Computed values

compound  case  method  remark  result
freestanding (010)-oriented monoclinic Hf0.5Zr0.5O2 (P21/c) thin film with a thickness of 6 cation layers  layered Hf/Zr ordering, 2 adsorbed HCl per face, 27 Å² surface cell  r2SCAN+rVV10  not checked against measurements  layer-averaged cation Bader charge (cation layer 1 from the surface, mean of top and bottom) 2.62 e; layer-averaged cation Bader charge (cation layer 2 from the surface, mean of top and bottom) 2.66 e; layer-averaged cation Bader charge (cation layer 3 from the surface, mean of top and bottom) 2.66 e
CH4 on Si(111) terminated by one CH3 group per surface Si atom  molecular adsorption, coverage 0.87 nm⁻²  r2SCAN+rVV10  -  net charge of the adsorbed species by Bader partitioning 0.00 e; E_vac(after adsorption) − E_vac(before adsorption) -0.01 eV
non-crystalline In–Ga–Zn oxide with [In]:[Ga]:[Zn] = 2:2:1  Ga atom (bonded to 4 O; 3.89 Å from the defect) at interstitial H (charge -1; as a hydroxyl; nearest metals Zn at 2.4 Å, Zn at 2.5 Å, In at 2.8 Å, In at 2.9 Å and In at 2.9 Å)  HSE06 on r2SCAN geometries  such values missed their lab check; a learned potential made the glass; metals trap two of the electrons, and in HSE06 such forms are almost never as stable as charge +1; includes a lasting rearrangement of the glass  C_Q (e²qQ/h) of ⁷¹Ga 23.2 MHz
non-crystalline Si3N4 with 4.3 surface NH2 and 4.3 surface NH per square nanometer  tricarbonyl(cycloheptatriene)molybdenum adsorbed on a full inhibitor layer of acetic acid (bound by AcOH + NH2* → C2H3O2* + NH3; 4.3 per nm²), less one molecule per cell,, 1.16 nm² supercell  transition-state theory on optB88-vdW//r2SCAN+rVV10  not checked against measurements; one patch of a glass that a learned potential made; the slab has a lower form; with estimated vibrations  Arrhenius desorption activation energy of the intact molecule at 250 °C 0.95 eV; log10 of the rate coefficient for molecular desorption in s⁻¹ at 150 °C 6.7; log10 of the rate coefficient for molecular desorption in s⁻¹ at 250 °C 8.8; log10 of the rate coefficient for molecular desorption in s⁻¹ at 350 °C 10.3
non-crystalline InGaZnO4  O atom (bonded to 1 In, 1 Ga and 1 Zn at 1.85 to 2.07 Å), no defects, quench #4  HSE06 on r2SCAN geometries  such values missed their lab check; a learned potential made the glass  ¹⁷O quadrupole coupling constant (C_Q) -4.16 MHz
clean (111) surface of platinum  one impact of a neutral 14.3 eV Xe atom, incident axis tilted 45° from the surface normal, two top-layer Pt atoms 1.59 and 1.69 Å off axis, slab T = 0 K, at the time step of largest force on the projectile  RPBE on r2SCAN geometries  not checked against measurements; one trajectory, not a mean  potential energy V (zero for the slab at rest with the projectile far away) 5.39 eV
gas-phase dissociative ionization e⁻ + In(CH2Ph)Cl2 → In(CH2Ph)Cl⁺ + Cl + 2 e⁻  -  B2GP-PLYP-D3(BJ)//ωB97X-D3(BJ)  not checked against measurements  E_th (thermochemical, 0 K) 10.48 eV
the gas-phase reaction Ag(dmap) → Ag + dmap  dmap: 1-dimethylamino-2-propoxo  ωB97M(2)//PBE0-D3(BJ)  not checked against measurements  bond-breaking enthalpy at 298 K 226.6 kJ/mol
CH3CHCHCH2* dissociation to CH2CHCHCH2* + H* at the (110) surface of molybdenum  -  optB88-vdW//rev-vdW-DF2  the same calculation in rev-vdW-DF2 missed its lab check  activation energy from the adsorbed reactant 0.36 eV
reaction of adsorbed hfac with adsorbed HCOOH to give adsorbed Hhfac and adsorbed HCOO on Ru(0001)  Hhfac: hexafluoroacetylacetone (enol), hfac: hexafluoroacetylacetonate  harmonic transition-state theory on rev-vdW-DF2  this method missed its lab check on barriers  log10 of the reverse reaction rate per site in s⁻¹ at unit coverages and 300 °C 7.6
splitting of RuCl(CO)* into RuCl* and CO* on the aluminum-terminated (100) face of RuAl already carrying 5.6 adsorbed carbon atoms per square nanometer  surface cell area 1.07 nm²  harmonic transition-state theory on optB88-vdW//rev-vdW-DF2  the same calculation in rev-vdW-DF2 missed its lab check on clean surfaces' barriers; the surface itself rearranges; the layer rearranges into a higher form than its reference, and a lower one may exist; the barrier may be too high, as the path starts above the reactants' lowest state; the barrier may be too low, as DFT didn't follow the whole path  log10 of the forward rate constant in s⁻¹ at 200 °C -3.1; log10 of the forward rate constant in s⁻¹ at 300 °C -0.3; log10 of the forward rate constant in s⁻¹ at 400 °C 1.6; log10 of the reverse reaction rate per site in s⁻¹ at unit coverages and 300 °C 1.8
(111) surface of β-PbF2  reaction Pb(OCH3)* + F* → Pb vacancy + PbF(OCH3)(g) at a top Pb atom (originally bonded to 7 F), 1.35 nm² surface cell  ωB97M-V//r2SCAN+rVV10  not checked against measurements; the vacancy's form may be peculiar to r2SCAN+rVV10  etch product desorption energy 2.78 eV